Computed values

r²SCAN+rVV10 gives C₂H₄O₃Se (P-1) an E_f of -0.4 eV/atom.
r2SCAN meta-GGA predicts that C₃GeV₂W₂ (P-6m2) has an E_f of -0.3 eV/atom.